Simulation summary

| Formula | Case | Functional | Remark | Initial-state Mg 2p core-level binding-energy shift relative to the perfect crystal, averaged over 4 atoms 2.6 Å from the defect center [eV] | Initial-state Mg 2p core-level binding-energy shift relative to the perfect crystal, averaged over 2 atoms 3.5 Å from the defect center [eV] |
|---|---|---|---|---|---|
| MgO | Sc_Mg-Ga_Mg associate, charge state 0 | DFT (r2SCAN) | such values missed their lab check, which had only other elements | 0.20 | -0.49 |